Task: estimate the r2SCAN result for the Al-F complex formed by replacing two Cu atoms with one Al and one F in cubic Cu in Fm-3m (108-site supercell, pair separation 4.35 Å, ideal site separation 4.37 Å, 1 common host neighbor).
Answer: relaxation volume change ΔV_rel on pairing 0.1 Å³, maximum displacement d_max of the host atoms 0.07 angstrom, Bader charge on Al 1.77 e, shortest Al-Cu interatomic distance 2.52 angstrom, off-center displacement of Al 0.01 angstrom and Bader charge on F -0.75 e

Task: estimate the r2SCAN result for the Mg_Al-O_i pair in cubic Al in Fm-3m (108-site cell, d_pair = 4.39 Å, 1 host neighbor in common, CN(O–Al) = 4).
Answer: relaxation volume change ΔV_rel on pairing 0.4 Å³, maximum displacement d_max of the host atoms 0.15 angstrom, Bader charge on Mg 1.50 e, shortest Mg-Al interatomic distance 2.77 angstrom, off-center displacement of Mg 0.03 angstrom and Bader charge on O -1.86 e